DFT results

CGe3Pb6 (space group R3m, rhombohedral); r2SCAN meta-GGA; density of states within about 0.2 eV of the Fermi level 0.232 states/eV per atom
Li2MgSn (space group F-43m); r2SCAN meta-GGA; density of states within about 0.2 eV of the Fermi level 0.043 states/eV per atom
V4InAlC2 (space group P-6m2), at 9 GPa; r2SCAN meta-GGA; density of states within about 0.2 eV of the Fermi level 0.583 states/eV per atom
Al2Ba3In4 (space group C2/m, monoclinic), at p = 6 GPa; HISS; density of states within about 0.2 eV of the Fermi level 0.336 states/eV per atom
Cu (copper); WC; density of states within about 0.2 eV of the Fermi level 0.292 states/eV per atom; mean Fermi velocity 11.16 10⁵ m/s
SiV (space group P2_13, cubic); HSE06 hybrid DFT; density of states within about 0.2 eV of the Fermi level 0.297 states/eV per atom; shear modulus (Hill average) 66.02 GPa; Young's modulus (Hill average) 178.6 GPa; elastic constant C11 282.2 GPa; elastic constant C12 161.2 GPa; elastic constant C44 69.96 GPa
CoNi2In3 (space group P4/mmm); WC; density of states within about 0.2 eV of the Fermi level 0.600 states/eV per atom; spin polarisation near the Fermi level -12.98 %; largest spin moment on one atom 0.680 μB
TaNbAsBi (space group Cm); LAK; density of states within about 0.2 eV of the Fermi level 0.221 states/eV per atom
CuSn2Te3 (space group Immm, orthorhombic), +2.4% strain applied along the [100] axis; r2SCAN meta-GGA; density of states within about 0.2 eV of the Fermi level 0.387 states/eV per atom; energy relative to the unstrained cell 2.702 meV/atom; uniaxial stress, positive in tension 1.325 GPa
TiWN (space group P4/nmm); rVV10; density of states within about 0.2 eV of the Fermi level 0.684 states/eV per atom
AgAl3Cu3 (space group R3m, rhombohedral); DFT (PBEsol); density of states within about 0.2 eV of the Fermi level 0.298 states/eV per atom
NiCN2 (space group P63/mmc), on the lattice of PbCN2; vdW-DF-cx (remark: doubtful); density of states within about 0.2 eV of the Fermi level 0.419 states/eV per atom